Calculated properties

[r2SCAN meta-GGA] tetragonal BeCuP (space group P4/nmm), spin-unpolarized: atomic volume = 12.5 A^3/atom
[r2SCAN meta-GGA] monoclinic LiOH·H2O (space group C2/m): ΔHf = -1.36 eV per atom; vs expt.: formation enthalpy = -188.77 kcal/mol for LiOH(H2O) (single crystal, 298 K)
[r2SCAN+U] MnCl2 (space group P42/mnm): calculated density = 3.02 g/cm³, energy above the convex hull of competing phases = 15 meV atom⁻¹; vs expt.: MnCl2 (R-3m): density = 2.93 g/cm³
[r2SCAN+rVV10] tetragonal Cs2TeI4 (space group P4/mmm): calculated density = 4.19 g/cm³, energy above the convex hull of competing phases = 53 meV atom⁻¹, atomization energy per atom = 2.49 eV per atom
[r2SCAN meta-GGA] tetragonal AlCoLiH5 (space group P4/nmm): bulk modulus = 69 GPa, rigidity modulus = 37 GPa, E = 94 GPa
[DFT (PBEsol)] tetragonal Ru4SrCsAs4 (space group P4/mmm): calculated density = 7.19 g/cm³, density of states at the Fermi energy = 0.40 per eV per atom
[r2SCAN+rVV10] rhombohedral CdAg2BaSb2 (space group R-3m): calculated density = 7.12 g/cm³, energy above the convex hull of competing phases = 15 meV atom⁻¹, atomization energy per atom = 3.09 eV per atom, density of states at the Fermi energy = 0.05 per eV per atom
[HSE06 hybrid DFT] monoclinic Cs3SbS2F4 (space group Pc): theoretical band gap = 2.58 eV